DFT results

r2SCAN meta-GGA gives an O atom (bonded to 1 In, 1 Ga and 1 Zn; 3.82 Å from the defect) at an O vacancy (charge 0; the missing O was bonded to 1 In, 1 Ga and 2 Zn; nearest metals Ga at 1.5 Å, In at 1.9 Å, Zn at 2.2 Å, Zn at 2.5 Å and In at 3.5 Å) in melt-quenched amorphous InGaZnO4 (quench rate 270 K/ps) (remark: such values missed their lab check; a learned potential made the glass; the sign means little, as η is near 1) a ¹⁷O QCC (C_Q) of 4.24 MHz and a quadrupolar asymmetry of 0.96. LAK on r2SCAN geometries predicts that an O atom (bonded to 1 In, 1 Ga and 1 Zn; 3.41 Å from the defect) at interstitial H (charge +1; as a hydroxyl; nearest metals Ga at 2.2 Å, Ga at 2.5 Å, Ga at 2.7 Å, In at 2.8 Å and Ga at 3.3 Å) in amorphous In-Ga-Zn oxide (In:Ga:Zn = 2:2:1) (remark: such values missed their lab check; a learned potential made the glass) has a ¹⁷O QCC (C_Q) of 4.86 MHz. r2SCAN meta-GGA predicts that an O atom (bonded to 3 In; 3.74 Å from the defect) at interstitial H (charge -1; as a hydroxyl; nearest metals In at 2.4 Å, In at 2.5 Å, In at 2.6 Å, In at 2.8 Å and In at 3.1 Å) in amorphous In2O3 (remark: such values missed their lab check; a learned potential made the glass; the structure isn't a minimum in HSE06; metals trap two of the electrons, and in HSE06 such forms are almost never as stable as charge +1; includes a lasting rearrangement of the glass) has a ¹⁷O QCC (C_Q) of 3.72 MHz and a quadrupolar asymmetry of 0.30. r2SCAN with semicore states predicts that an O atom (bonded to 3 Ga at 1.83 to 2.00 Å) in amorphous ternary oxide containing gallium and zinc in a mole ratio of 1 to 1 (quenched sample no. 2, free of defects) (remark: such values missed their lab check; a learned potential made the glass) has a ¹⁷O QCC (C_Q) of -2.62 MHz. HSE06 on r2SCAN geometries predicts that an O atom (bonded to 2 In and 1 Ga; 3.25 Å from the defect) at interstitial H (charge +1; as a hydroxyl; nearest metals Zn at 2.4 Å, In at 2.5 Å, Ga at 2.6 Å, Ga at 2.9 Å and In at 2.9 Å) in amorphous In-Ga-Zn-O (In:Ga:Zn = 3:1:2) (remark: such values missed their lab check; a learned potential made the glass; includes a lasting rearrangement of the glass) has a ¹⁷O QCC (C_Q) of 5.11 MHz. LAK on r2SCAN geometries gives an O atom (bonded to 1 In and 2 Ga at 1.84 to 2.39 Å) in amorphous ternary oxide containing indium and gallium in a mole ratio of 1 to 5 (quenched sample no. 2, free of defects) (remark: such values missed their lab check; a learned potential made the glass) a ¹⁷O QCC (C_Q) of 5.38 MHz. r2SCAN meta-GGA predicts that an O atom (bonded to 2 In and 2 Zn; 2.65 Å from the defect) at interstitial H (charge +1; as a hydroxyl; nearest metals Zn at 2.3 Å, In at 2.6 Å, In at 2.7 Å, In at 2.8 Å and In at 2.9 Å) in amorphous In-Ga-Zn-O (In:Ga:Zn = 5:1:3) (remark: such values missed their lab check; a learned potential made the glass; the sign means little, as η is near 1) has a ¹⁷O QCC (C_Q) of 2.66 MHz and a quadrupolar asymmetry of 0.92. HSE06 on r2SCAN geometries predicts that an O atom (bonded to 3 In at 2.08 to 2.16 Å) in amorphous In-Ga-Zn-O (In:Ga:Zn = 3:1:1) (quenched sample no. 3, free of defects) (remark: such values missed their lab check; a learned potential made the glass) has a ¹⁷O QCC (C_Q) of 5.58 MHz. r2SCAN meta-GGA predicts that an O atom (neighbours Zn at 1.91 Å (which has 3 O), Zn at 1.96 Å (4 O), Zn at 1.98 Å (4 O), Zn at 2.02 Å (4 O); 2.9 Å from the defect) at an O vacancy (charge +2; the missing O was bonded to 1 In, 1 Ga and 1 Zn; nearest metals In at 2.2 Å, Zn at 2.3 Å, Ga at 2.8 Å, Zn at 3.1 Å and Zn at 3.4 Å) in amorphous In-Ga-Zn oxide (In:Ga:Zn = 1:1:4) (remark: such values missed their lab check; a learned potential made the glass; the sign means little, as η is near 1) has a ¹⁷O QCC (C_Q) of 1.15 MHz and a quadrupolar asymmetry of 0.98. r2SCAN meta-GGA gives an O atom (bonded to 1 In and 3 Zn at 1.97 to 2.08 Å) in amorphous ternary oxide containing indium and zinc in a mole ratio of 1 to 3 (quenched sample no. 4, free of defects) (remark: such values missed their lab check; a learned potential made the glass) a ¹⁷O QCC (C_Q) of -2.13 MHz and a quadrupolar asymmetry of 0.88. r2SCAN with semicore states predicts that an O atom (bonded to 2 In and 2 Ga at 1.95 to 2.31 Å) in amorphous In-Ga-Zn-O (In:Ga:Zn = 2:1:2) (quenched sample no. 1, free of defects) (remark: such values missed their lab check; a learned potential made the glass; the sign means little, as η is near 1) has a ¹⁷O QCC (C_Q) of 1.83 MHz. HSE06 on r2SCAN geometries predicts that an O atom (bonded to 2 Ga and 1 Zn; 2.88 Å from the defect) at an O vacancy (charge +2; the missing O was bonded to 1 Ga and 3 Zn; nearest metals Zn at 2.2 Å, Ga at 2.5 Å, Zn at 2.6 Å, Zn at 2.7 Å and Zn at 3.4 Å) in amorphous In-Ga-Zn-O (In:Ga:Zn = 1:3:6) (remark: such values missed their lab check; a learned potential made the glass) has a ¹⁷O QCC (C_Q) of 5.82 MHz.